Computed values

Compound & Space group & Theory & Result \\
\hline
monoclinic La$_{3}$IrAu$_{2}$ & C2/m & r²SCAN & resistivity–mean free path product along the worst axis 23.6 ×10⁻¹⁶ Ω m² \\
orthorhombic Yb$_{3}$Rh$_{3}$Ga$_{8}$ & Immm & r²SCAN & ε$_{1}$ at 633 nm -1.9; optical dielectric constant (imaginary part, 633 nm) 18 \\
orthorhombic CrFe$_{14}$Ga & Cmmm & r²SCAN & resistivity–mean free path product along the worst axis 18.0 ×10⁻¹⁶ Ω m²; current spin polarization 58 % \\
tetragonal CoCrSbO$_{6}$ & P4$_{2}$nm & HSE06 & calculated band-gap energy 2.21 eV \\
hexagonal Y$_{2}$VB$_{6}$ & P6/mmm & r²SCAN & plasma energy 3.20 eV; Fermi velocity v$_{F}$ (rms) 4.56 ×10⁵ m/s; interconnect figure of merit ρλ 23.7 ×10⁻¹⁶ Ω m²; ħω_p,min 2.99 eV; maximum Drude plasma frequency 3.30 eV; ρ × λ (best axis) 21.4 ×10⁻¹⁶ Ω m² \\
AlAu₃Bi₂ & Pm, #6 & r²SCAN & E$_{form}$ -0.08 eV atom⁻¹ \\
rhombohedral Ca$_{3}$Gd$_{4}$O$_{9}$ & R3 & r²SCAN & dE_g/dP 18.1 meV/GPa; calculated band-gap deformation potential dE_g/d ln V -2.13 eV; calculated a$_{V}$ (lowest direct gap) -2.13 eV; volume scaling exponent of the magnetic moment 0.02; bulk modulus 118 GPa \\
rhombohedral Ag$_{2}$Nb$_{4}$O$_{11}$ & R3c & r²SCAN shifted to the HSE06 gap & refractive index for 589 nm light polarised normal to the c axis 2.41; n$_{c}$(589 nm) 2.49 \\
orthorhombic Ga$_{5}$Bi & Cmmm & r²SCAN & 6p orbital population per Bi atom (occupied states) 2.8; occupied Bi 6p band center relative to the Fermi level -3.09 eV \\
tetragonal NbPd & P4/mmm & r²SCAN & E$_{form}$ -0.30 eV atom⁻¹ \\
monoclinic Pb$_{2}$ScInBr$_{8}$ & P2/m & r²SCAN+rVV10 & electron DOS mass m$_{de}$ 1.3 m_0; N$_{c}$ at 300 K 3.8e+19 cm⁻³; spacing of the two lowest CBs 0.17 eV; hole effective mass 0.78 m_0; m$_{h}$* (DOS) 1.9 m_0; N$_{v}$ at 300 K 6.7e+19 cm⁻³ \\
MgZr2Mn & P4/mmm & r²SCAN & plasma energy 4.29 eV; Fermi velocity v$_{F}$ (rms) 4.69 ×10⁵ m/s; interconnect figure of merit ρλ 13.6 ×10⁻¹⁶ Ω m²; ħω_p,min 3.50 eV; maximum Drude plasma frequency 4.63 eV; ρ × λ (best axis) 11.9 ×10⁻¹⁶ Ω m² \\